Calculations on rhombohedral W₂TaN₃ [R32] with DFT-PBEsol yield an elastic tensor component C33 of 779.1 GPa, an elastic tensor component C44 of 163.8 GPa, a Hill-averaged Poisson ratio of 0.277, an isotropic aggregate VP of 6.446 km s⁻¹, an aggregate shear-wave velocity VS of 3.581 km s⁻¹ and a Debye characteristic temperature from elastic data of 546.9 K.